Calculated properties

Within r2SCAN+rVV10, the (311) surface of Ti2VW (space group Fm-3m) is found to have a work function of 3.74 eV.

A (301)-oriented surface of Nb2WB2 (space group P4/mbm, No. 127) was studied in r2SCAN, where its work function equals 4.19 eV.